Calculated properties

We ran DFT-r2SCAN on an In atom (bonded to 5 O; 2.61 Å from the defect) at interstitial H (charge +1; as a hydroxyl; nearest metals Zn at 2.2 Å, In at 2.5 Å, Zn at 2.5 Å, In at 2.5 Å and In at 2.6 Å) in amorphous 5:1:6 indium-gallium-zinc oxide (remark: not checked against measurements; a learned potential made the glass; without the cell's charged background, about 0.2 eV higher per unit of positive charge; with the core hole its sign may differ) and found that its In 1s XPS binding energy shift (initial-state approximation) referenced to the mean of all In sites in the defect-free film is 0.16 eV and its In 1s binding energy shift without final-state effects, relative to the same atom in the absence of the defect is 0.21 eV.
We ran DFT-r2SCAN on an In atom (bonded to 6 O; to 5 O without the defect; 3.89 Å from the defect) at an O vacancy with one H 2.2 Å away (charge -1; as H on metal; the missing O was bonded to 1 In, 1 Ga and 2 Zn; the metals nearest to the vacant site are Ga at 1.7 Å, Zn at 1.8 Å, Zn at 2.3 Å, In at 2.4 Å and Zn at 2.9 Å) in melt-quenched amorphous InGaZnO4 (quench rate 3 K/ps) (remark: not checked against measurements; a learned potential made the glass; metals trap two of the electrons, and in HSE06 such forms are almost never as stable as charge +1; without the cell's charged background, about 0.2 eV higher per unit of positive charge; with the core hole its sign may differ) and found that its In 1s XPS binding energy shift (initial-state approximation) referenced to the mean of all In sites in the defect-free film is 0.41 eV and its In 1s binding energy shift without final-state effects, relative to the same atom in the absence of the defect is -0.18 eV.
We ran DFT-r2SCAN on an In atom (with a share of the trapped electrons; neighbours O at 2.11, 2.22 and 2.25 Å; nearest metal In at 2.92 Å; 2.64 Å from the defect) at interstitial H (charge -1; as a hydroxyl; nearest metals Ga at 2.3 Å, Ga at 2.5 Å, In at 2.6 Å, In at 3.1 Å and In at 3.2 Å) in amorphous In-Ga-Zn oxide (In:Ga:Zn = 3:2:1) (remark: not checked against measurements; a learned potential made the glass; metals trap two of the electrons, and in HSE06 such forms are almost never as stable as charge +1; includes a lasting rearrangement of the glass; without the cell's charged background, about 0.2 eV higher per unit of positive charge; with the core hole its sign may differ) and found that its In 1s XPS binding energy shift (initial-state approximation) referenced to the mean of all In sites in the defect-free film is 0.35 eV and its In 1s binding energy shift without final-state effects, relative to the same atom in the absence of the defect is -0.08 eV.
When an In atom (neighbours O at 2.00, 2.06, 2.14, 2.19 and 2.33 Å; nearest metal Zn at 2.84 Å; 2.23 Å from the defect) at an O vacancy (charge +2; the missing O was bonded to 2 In and 1 Ga; nearest metals Ga at 2.0 Å, In at 2.2 Å, In at 2.5 Å, Ga at 3.3 Å and Zn at 3.6 Å) in amorphous 2:1:2 indium-gallium-zinc oxide is calculated with DFT-r2SCAN (remark: not checked against measurements; a learned potential made the glass; includes a lasting rearrangement of the glass; without the cell's charged background, about 0.2 eV higher per unit of positive charge; with the core hole its sign may differ), the In 1s XPS binding energy shift (initial-state approximation) referenced to the mean of all In sites in the defect-free film is 0.38 eV and the In 1s binding energy shift without final-state effects, relative to the same atom in the absence of the defect is 0.73 eV.
We ran DFT-r2SCAN on an In atom (bonded to 6 O; 3.78 Å from the defect) at interstitial H (charge -1; as a hydroxyl; nearest metals In at 2.7 Å, In at 2.8 Å, Zn at 2.9 Å, In at 3.2 Å and In at 3.3 Å) in amorphous 10:1:1 indium-gallium-zinc oxide (remark: not checked against measurements; a learned potential made the glass; it may ionize in a larger cell; metals trap two of the electrons, and in HSE06 such forms are almost never as stable as charge +1; without the cell's charged background, about 0.2 eV higher per unit of positive charge; with the core hole its sign may differ) and found that its In 1s XPS binding energy shift (initial-state approximation) referenced to the mean of all In sites in the defect-free film is 0.21 eV and its In 1s binding energy shift without final-state effects, relative to the same atom in the absence of the defect is -0.14 eV.
When an In atom (bonded to 5 O; to 6 O without the defect; 2.80 Å from the defect) at interstitial H (charge -1; as a hydroxyl; nearest metals Zn at 2.5 Å, Zn at 2.7 Å, In at 2.8 Å, In at 2.8 Å and In at 3.0 Å) in amorphous In-Zn mixed oxide with a molar In-to-Zn ratio of 1:1 is calculated with DFT-r2SCAN (remark: not checked against measurements; a learned potential made the glass; it may ionize in a larger cell; metals trap two of the electrons, and in HSE06 such forms are almost never as stable as charge +1; without the cell's charged background, about 0.2 eV higher per unit of positive charge; with the core hole its sign may differ), the In 1s XPS binding energy shift (initial-state approximation) referenced to the mean of all In sites in the defect-free film is 0.30 eV and the In 1s binding energy shift without final-state effects, relative to the same atom in the absence of the defect is 0.36 eV.
We ran DFT-r2SCAN on an In atom (bonded to 6 O; to 5 O without the defect; 2.53 Å from the defect) at an O vacancy holding two H (charge +2; as one H on metal and a hydroxyl; the missing O was bonded to 3 In and 1 Zn; nearest metals In at 2.1 Å, In at 2.1 Å, In at 2.6 Å, Zn at 2.9 Å and In at 3.2 Å) in amorphous In-Zn mixed oxide with a molar In-to-Zn ratio of 2:1 (remark: not checked against measurements; a learned potential made the glass; without the cell's charged background, about 0.2 eV higher per unit of positive charge; with the core hole its sign may differ) and found that its In 1s XPS binding energy shift (initial-state approximation) referenced to the mean of all In sites in the defect-free film is 0.17 eV and its In 1s binding energy shift without final-state effects, relative to the same atom in the absence of the defect is 0.43 eV.
We ran DFT-r2SCAN on an In atom (bonded to 6 O; 3.81 Å from the defect) at interstitial H (charge +1; as a hydroxyl; nearest metals In at 2.5 Å, Ga at 2.5 Å, In at 2.6 Å, In at 2.7 Å and Zn at 2.8 Å) in amorphous In-Ga-Zn oxide (In:Ga:Zn = 3:1:2) (remark: not checked against measurements; a learned potential made the glass; without the cell's charged background, about 0.2 eV higher per unit of positive charge; with the core hole its sign may differ) and found that its In 1s XPS binding energy shift (initial-state approximation) referenced to the mean of all In sites in the defect-free film is 0.26 eV and its In 1s binding energy shift without final-state effects, relative to the same atom in the absence of the defect is -0.04 eV.
When an In atom (bonded to 5 O; 3.41 Å from the defect) at interstitial H (charge -1; as a hydroxyl; nearest metals Ga at 2.3 Å, In at 2.4 Å, Ga at 2.6 Å, In at 2.6 Å and In at 3.4 Å) in amorphous In-Ga mixed oxide with a molar In-to-Ga ratio of 3:1 is calculated with DFT-r2SCAN (remark: not checked against measurements; a learned potential made the glass; it may ionize in a larger cell; metals trap two of the electrons, and in HSE06 such forms are almost never as stable as charge +1; without the cell's charged background, about 0.2 eV higher per unit of positive charge; with the core hole its sign may differ), the In 1s XPS binding energy shift (initial-state approximation) referenced to the mean of all In sites in the defect-free film is -0.03 eV and the In 1s binding energy shift without final-state effects, relative to the same atom in the absence of the defect is -0.28 eV.
When an In atom (bonded to 6 O; 3.67 Å from the defect) at interstitial H (charge -1; as a hydroxyl; nearest metals Zn at 2.2 Å, In at 2.3 Å, In at 2.6 Å, In at 2.8 Å and In at 3.4 Å) in amorphous In-Zn mixed oxide with a molar In-to-Zn ratio of 5:1 is calculated with DFT-r2SCAN (remark: not checked against measurements; a learned potential made the glass; it may ionize in a larger cell; metals trap two of the electrons, and in HSE06 such forms are almost never as stable as charge +1; without the cell's charged background, about 0.2 eV higher per unit of positive charge; with the core hole its sign may differ), the In 1s XPS binding energy shift (initial-state approximation) referenced to the mean of all In sites in the defect-free film is -0.21 eV and the In 1s binding energy shift without final-state effects, relative to the same atom in the absence of the defect is 0.09 eV.
We ran DFT-r2SCAN on an In atom (bonded to 4 O; to 5 O without the defect; 2.15 Å from the defect) at an O vacancy with one H 3.0 Å away (charge +1; as H on metal; the missing O was bonded to 2 In and 2 Ga; the metals nearest to the vacant site are In at 2.2 Å, Ga at 2.4 Å, Ga at 2.4 Å, In at 2.8 Å and Ga at 3.4 Å) in amorphous In-Ga oxide (In:Ga = 1:1) (remark: not checked against measurements; a learned potential made the glass; without the cell's charged background, about 0.2 eV higher per unit of positive charge; with the core hole its sign may differ) and found that its In 1s XPS binding energy shift (initial-state approximation) referenced to the mean of all In sites in the defect-free film is 0.54 eV and its In 1s binding energy shift without final-state effects, relative to the same atom in the absence of the defect is -0.10 eV.
We ran DFT-r2SCAN on an In atom (bonded to 6 O; 3.60 Å from the defect) at interstitial H (charge +1; as a hydroxyl; nearest metals Zn at 2.3 Å, Ga at 2.5 Å, Ga at 2.6 Å, In at 2.6 Å and In at 2.9 Å) in amorphous 2:1:3 indium-gallium-zinc oxide (remark: not checked against measurements; a learned potential made the glass; without the cell's charged background, about 0.2 eV higher per unit of positive charge; with the core hole its sign may differ) and found that its In 1s XPS binding energy shift (initial-state approximation) referenced to the mean of all In sites in the defect-free film is 0.22 eV and its In 1s binding energy shift without final-state effects, relative to the same atom in the absence of the defect is 0.08 eV.
When an In atom (bonded to 6 O; to 5 O without the defect; 3.38 Å from the defect) at an O vacancy (charge 0; the missing O was bonded to 1 In and 3 Zn; nearest metals Zn at 1.3 Å, Zn at 1.5 Å, Zn at 2.1 Å, In at 2.6 Å and In at 3.4 Å) in amorphous In-Zn oxide (In:Zn = 1:5) is calculated with DFT-r2SCAN (remark: not checked against measurements; a learned potential made the glass; includes a lasting rearrangement of the glass; with the core hole its sign may differ), the In 1s XPS binding energy shift (initial-state approximation) referenced to the mean of all In sites in the defect-free film is 0.01 eV and the In 1s binding energy shift without final-state effects, relative to the same atom in the absence of the defect is 0.05 eV.
When an In atom (bonded to 6 O; 3.92 Å from the defect) at an O vacancy holding one H (charge +1; as H on metal; the missing O was bonded to 3 In and 1 Ga; nearest metals In at 2.3 Å, In at 2.4 Å, Ga at 2.4 Å, In at 2.5 Å and Ga at 2.8 Å) in amorphous 2:3:1 indium-gallium-zinc oxide is calculated with DFT-r2SCAN (remark: not checked against measurements; a learned potential made the glass; without the cell's charged background, about 0.2 eV higher per unit of positive charge; with the core hole its sign may differ), the In 1s XPS binding energy shift (initial-state approximation) referenced to the mean of all In sites in the defect-free film is -0.07 eV and the In 1s binding energy shift without final-state effects, relative to the same atom in the absence of the defect is -0.11 eV.
We ran DFT-r2SCAN on an In atom (bonded to 5 O; to 6 O without the defect; 2.59 Å from the defect) at an O vacancy (charge 0; the missing O was bonded to 2 In and 1 Ga; nearest metals Ga at 1.6 Å, In at 2.0 Å, In at 2.6 Å, In at 3.1 Å and In at 3.4 Å) in amorphous In-Ga mixed oxide with a molar In-to-Ga ratio of 2:1 (remark: not checked against measurements; a learned potential made the glass; with the core hole its sign may differ) and found that its In 1s XPS binding energy shift (initial-state approximation) referenced to the mean of all In sites in the defect-free film is 0.28 eV and its In 1s binding energy shift without final-state effects, relative to the same atom in the absence of the defect is 0.21 eV.
We ran DFT-r2SCAN on an In atom (bonded to 4 O; to 5 O without the defect; 2.44 Å from the defect) at an O vacancy (charge +2; the missing O was bonded to 2 In and 1 Ga; nearest metals Ga at 2.4 Å, In at 2.4 Å, In at 2.4 Å, Zn at 3.0 Å and In at 3.6 Å) in amorphous In-Ga-Zn oxide (In:Ga:Zn = 1:2:1) (remark: not checked against measurements; a learned potential made the glass; without the cell's charged background, about 0.2 eV higher per unit of positive charge; with the core hole its sign may differ) and found that its In 1s XPS binding energy shift (initial-state approximation) referenced to the mean of all In sites in the defect-free film is 0.69 eV and its In 1s binding energy shift without final-state effects, relative to the same atom in the absence of the defect is 0.62 eV.
When an In atom (bonded to 6 O; 2.61 Å from the defect) at interstitial H (charge -1; as a hydroxyl; nearest metals In at 2.5 Å, In at 2.6 Å, In at 2.7 Å, In at 2.9 Å and In at 3.0 Å) in In2O3 (amorphous) is calculated with DFT-r2SCAN (remark: not checked against measurements; a learned potential made the glass; it may ionize in a larger cell; metals trap two of the electrons, and in HSE06 such forms are almost never as stable as charge +1; without the cell's charged background, about 0.2 eV higher per unit of positive charge; with the core hole its sign may differ), the In 1s XPS binding energy shift (initial-state approximation) referenced to the mean of all In sites in the defect-free film is 0.02 eV and the In 1s binding energy shift without final-state effects, relative to the same atom in the absence of the defect is 0.15 eV.
We ran DFT-r2SCAN on an In atom (neighbours O at 2.02, 2.02, 2.13 and 2.17 Å; nearest metal Zn at 3.23 Å; 2.23 Å from the defect) at an O vacancy (charge +2; the missing O was bonded to 2 In and 2 Zn; nearest metals Zn at 2.1 Å, In at 2.2 Å, In at 2.4 Å, Zn at 3.1 Å and In at 3.8 Å) in amorphous 3:1:1 indium-gallium-zinc oxide (remark: not checked against measurements; a learned potential made the glass; without the cell's charged background, about 0.2 eV higher per unit of positive charge; with the core hole its sign may differ) and found that its In 1s XPS binding energy shift (initial-state approximation) referenced to the mean of all In sites in the defect-free film is 0.85 eV and its In 1s binding energy shift without final-state effects, relative to the same atom in the absence of the defect is 0.70 eV.
When an In atom (bonded to 6 O; 3.78 Å from the defect) at an O vacancy holding two H (charge 0; as two H on metals; the missing O was bonded to 2 In and 2 Zn; nearest metals Zn at 1.9 Å, In at 2.4 Å, Zn at 2.6 Å, In at 2.8 Å and Zn at 3.0 Å) in amorphous In-Zn oxide (In:Zn = 1:2) is calculated with DFT-r2SCAN (remark: not checked against measurements; a learned potential made the glass; with the core hole its sign may differ), the In 1s XPS binding energy shift (initial-state approximation) referenced to the mean of all In sites in the defect-free film is 0.02 eV and the In 1s binding energy shift without final-state effects, relative to the same atom in the absence of the defect is 0.05 eV.
When an In atom (bonded to 5 O; to 6 O without the defect; 2.45 Å from the defect) at an O vacancy (charge +2; the missing O was bonded to 4 In; nearest metals In at 2.3 Å, In at 2.5 Å, In at 2.6 Å, Zn at 3.2 Å and In at 3.4 Å) in amorphous 4:2:3 indium-gallium-zinc oxide is calculated with DFT-r2SCAN (remark: not checked against measurements; a learned potential made the glass; without the cell's charged background, about 0.2 eV higher per unit of positive charge; with the core hole its sign may differ), the In 1s XPS binding energy shift (initial-state approximation) referenced to the mean of all In sites in the defect-free film is 0.20 eV and the In 1s binding energy shift without final-state effects, relative to the same atom in the absence of the defect is 0.10 eV.
When an In atom (bonded to 5 O; 2.68 Å from the defect) at an O vacancy (charge 0; the missing O was bonded to 4 In; nearest metals In at 1.8 Å, In at 2.0 Å, In at 2.4 Å, In at 2.7 Å and In at 3.6 Å) in amorphous 4:1:1 indium-gallium-zinc oxide is calculated with DFT-r2SCAN (remark: not checked against measurements; a learned potential made the glass; it may ionize in a larger cell; with the core hole its sign may differ), the In 1s XPS binding energy shift (initial-state approximation) referenced to the mean of all In sites in the defect-free film is 0.24 eV and the In 1s binding energy shift without final-state effects, relative to the same atom in the absence of the defect is 0.27 eV.
When an In atom (bonded to 5 O; 3.88 Å from the defect) at an O vacancy holding one H (charge +1; as H on metal; the missing O was bonded to 1 In, 2 Ga and 1 Zn; nearest metals Ga at 1.8 Å, Zn at 1.8 Å, In at 2.2 Å, Ga at 2.9 Å and In at 3.7 Å) in amorphous 2:1:1 indium-gallium-zinc oxide is calculated with DFT-r2SCAN (remark: not checked against measurements; a learned potential made the glass; without the cell's charged background, about 0.2 eV higher per unit of positive charge; with the core hole its sign may differ), the In 1s XPS binding energy shift (initial-state approximation) referenced to the mean of all In sites in the defect-free film is 0.32 eV and the In 1s binding energy shift without final-state effects, relative to the same atom in the absence of the defect is -0.08 eV.
When an In atom (bonded to 5 O; 3.03 Å from the defect) at an O vacancy with one H 4.3 Å away (charge +1; as H on metal; the missing O was bonded to 1 In and 2 Ga; the metals nearest to the vacant site are Ga at 1.9 Å, In at 2.0 Å, Ga at 2.3 Å, In at 2.9 Å and Ga at 3.5 Å) in amorphous In-Ga mixed oxide with a molar In-to-Ga ratio of 1:2 is calculated with DFT-r2SCAN (remark: not checked against measurements; a learned potential made the glass; without the cell's charged background, about 0.2 eV higher per unit of positive charge; with the core hole its sign may differ), the In 1s XPS binding energy shift (initial-state approximation) referenced to the mean of all In sites in the defect-free film is 0.46 eV and the In 1s binding energy shift without final-state effects, relative to the same atom in the absence of the defect is 0.45 eV.